We ran a collision-limit estimate on r²SCAN-D4//PBE0-D3(BJ) on the gas-phase reaction GaF3(NCMe) → GaF3 + MeCN (NCMe: acetonitrile) (remark: not checked against measurements) and found that its log10 of an upper bound on the high-pressure rate constant in s⁻¹ (200 °C) is 4.3, its log10 of an upper bound on the high-pressure rate constant in s⁻¹ (300 °C) is 6.5 and its log10 of an upper bound on the high-pressure rate constant in s⁻¹ (400 °C) is 8.1.
When a rhodium interstitial (Rh_i) in m-hafnium oxide (total magnetic moment 1 μB for q = 0 and 0 μB for q = -1) is calculated with HISS (remark: one charge is never the lowest (negative U)), the mass-weighted displacement ΔQ between the charge states (0/-1) is 8.85 amu^½ Å and the largest displacement of an atom between the charge states (0/-1) is 0.76 Å.
We ran binary-encounter-Bethe (BEB) theory on Hartree-Fock orbitals with an ωB97M-V threshold on gaseous WO2(OH) (name: hydroxodioxotungsten) (remark: not checked against measurements; Hartree-Fock's electronic state may differ from DFT's) and found that its electron-impact ionization rate coefficient (Maxwellian electrons, kT = 2 eV) is 9.8e-17 m³/s, its electron-impact ionization rate coefficient (Maxwellian electrons, kT = 3 eV) is 9.4e-16 m³/s, its electron-impact ionization rate coefficient (Maxwellian electrons, kT = 5 eV) is 7.4e-15 m³/s and its electron-impact ionization rate coefficient (Maxwellian electrons, kT = 10 eV) is 4.5e-14 m³/s.
We ran HSE06 on r²SCAN geometries on a Zn atom (neighbours O at 1.88, 1.92, 2.07 and 2.18 Å; H at 1.74 Å; nearest metal Zn at 2.72 Å; 1.74 Å from the defect) at an O vacancy holding two H (charge +1; as two H on metals; the missing O was bonded to 2 In and 2 Zn; nearest metals In at 2.0 Å, In at 2.2 Å, Zn at 2.2 Å, Zn at 2.3 Å and Ga at 3.4 Å) in InGaZnO4 (amorphous, low density, 5.24 g/cm³) (remark: a learned potential made the glass; the isotropic part lacks core polarization; this form is never the stable one in HSE06) and found that its isotropic ⁶⁷Zn hyperfine coupling is -63.6 MHz, its principal ⁶⁷Zn hyperfine value (smallest in size) is -49.2 MHz, its principal ⁶⁷Zn hyperfine value (middle in size) is -59.8 MHz and its principal ⁶⁷Zn hyperfine value (largest in size) is -81.8 MHz.